According to GGA-PBEsol, BeZnS2 (space group Pmn21, #31) (remark: doubtful) has a hole effective mass (harmonic mean over directions) of 0.711 m_e.